First-principles data

crystal, symmetry, method, remark, bulk over shear modulus, longitudinal sound speed [km/s], transverse sound speed [km/s], mean sound speed [km/s], Debye temperature [K], minimum lattice thermal conductivity [W/(m K)]
Sc2Pd2In, P4/mbm, r²SCAN, "metallic, and in good metals electrons carry most of the heat", 2.65, 4.73, 2.37, 2.66, 297, 0.74
MgFe2Rh4Al, P4/mmm, r²SCAN, "metallic, and in good metals electrons carry most of the heat", 1.80, 6.22, 3.51, 3.91, 488, 1.3
Ca2PdAlO6, P21/c, r²SCAN, "metallic, and in good metals electrons carry most of the heat", 2.13, 7.80, 4.19, 4.68, 631, 1.8
Sc2Zr2Zn, I4/mmm, r²SCAN, "metallic, and in good metals electrons carry most of the heat", 2.17, 4.91, 2.62, 2.93, 313, 0.73
Ca2MgAu3Ga4, P-4m2, r²SCAN, "metallic, and in good metals electrons carry most of the heat", 3.53, 3.60, 1.63, 1.84, 201, 0.51
RuPd4Pt5, P4/mmm, r²SCAN, "metallic, and in good metals electrons carry most of the heat", 3.06, 4.49, 2.15, 2.41, 292, 0.81
CsTbP4O12, P2_1, r²SCAN, -, 1.86, 5.19, 2.90, 3.23, 388, 1.0
Co4Zn, I4/m, r²SCAN, "metallic, and in good metals electrons carry most of the heat", 2.59, 5.65, 2.85, 3.20, 425, 1.3
Y6Se5S, C2/m, r²SCAN, "metallic, and in good metals electrons carry most of the heat", 1.91, 4.91, 2.73, 3.04, 316, 0.70
LiFeF4, C2/c, r2SCAN+U, -, 1.53, 5.06, 2.99, 3.31, 414, 1.1
Sc2Pt4AlSi3, P-4m2, r²SCAN, "metallic, and in good metals electrons carry most of the heat", 3.61, 4.87, 2.19, 2.47, 290, 0.80
Ba6Bi3O, Cmc2_1, r2SCAN+rVV10, "metallic, and in good metals electrons carry most of the heat", 3.28, 2.45, 1.14, 1.28, 107, 0.21